Computed values

Zn impurity at the fcc Ir Σ9 (114)[1-10] symmetric tilt GB (0.8 solute atoms per nm²) was studied in RPBE (remark: the same calculation in r2SCAN missed its lab check; a lower structure may exist), where its E_seg at the most stable site (reference: most stable site in bulk Ir, negative = bound) equals -0.47 eV.